1. wurtzite AlN in P63mc, Re_Al defect, q = +3, S = 1/2, approximate Cs symmetry: PBEsol on HSE06 geometries net spin on all the Al atoms 0.10 electrons, net spin on all the N atoms 0.30 electrons, net spin on all the Re atoms 0.60 electrons
2. alpha-Al2O3 in R-3c, Mg_Al-Ga_Al associate, charge state 0, total spin 1/2, approximate point group C1: DD-PBE0 on HSE06 geometries net spin on all the Al atoms -0.02 electrons, net spin on all the Ga atoms 0.00 electrons, net spin on all the Mg atoms 0.00 electrons, net spin on all the O atoms 1.02 electrons